1. CoFeGaGe (space group F-43m, no. 216): r2SCAN largest atomic magnetic moment 1.73 μB, magnetic polarization J 0.00 T, absolute DOS spin polarization at EF 0.00 %, min(E_non-FM) − EFM -186 meV per magnetic atom
2. CuKSe (space group Pnma, no. 62): r2SCAN+rVV10 formation energy from the elements -0.75 eV per atom